DFT results

a-InGaZnO4 (cooling rate 270 K/ps), O atom (neighbours Ga at 1.88 Å (which has 4 O), Zn at 2.02 Å (4 O), Zn at 2.07 Å (4 O), In at 2.35 Å (5 O); 2.53 Å from the defect) at interstitial H (charge -1; as H on metal; nearest metals Zn at 1.6 Å, In at 1.8 Å, Ga at 2.5 Å, Zn at 3.0 Å and In at 3.2 Å) by HSE06 on r²SCAN geometries (remark: such values missed their lab check; a learned potential made the glass; usually not the lowest form at this charge) → nuclear quadrupole coupling constant C_Q of ¹⁷O -2.65 MHz, quadrupolar asymmetry 0.49